DFT results

r2SCAN, for one domain at 0 K predicts that PdLaSb [F-43m, #216] has an unsigned longitudinal piezoelectric modulus d in the c direction of 0.0 pC/N.
r2SCAN+rVV10, for one domain at 0 K predicts that LiBr [F-43m, #216] has an unsigned longitudinal piezoelectric modulus d in the c direction of 0.0 pC/N.